Formula & Space group & System & Functional & Result \\
\hline
cubic AlN & F$\bar{4}$3m & under (111)[1$\bar{1}$0] shear, all other stress components relaxed & r²SCAN & strain energy (at 35% shear strain) 249.0 meV/atom \\
InP & F$\bar{4}$3m & ordered alloy formed by replacing 1 out of every 8 P atoms with Bi, cell formula In$_8$P$_7$Bi, SG F$\bar{4}$3m, charge 0, tensile axis [111], other σ$_{ij}$ = 0 & r²SCAN & strain energy (at 15% tensile strain) 158.2 meV/atom; strain energy (at 16.2% tensile strain) 179.7 meV/atom; strain energy (at 17.5% tensile strain) 200.8 meV/atom \\
RuSi & Pm-3m & in tension along [210], other stresses relaxed & r²SCAN & strain energy (at 1% tensile strain) 1.1 meV/atom; strain energy (at 2.5% tensile strain) 6.8 meV/atom; strain energy (at 5% tensile strain) 27.2 meV/atom \\
hexagonal MoS$_2$ & P6$_3$/mmc & polytype 2H, shear plane (0001), shear direction [2$\bar{1}$$\bar{1}$0], other σ$_{ij}$ = 0 & r2SCAN+rVV10 & strain energy (at 8.8% shear strain) 4.6 meV/atom; strain energy (at 10.5% shear strain) 5.7 meV/atom \\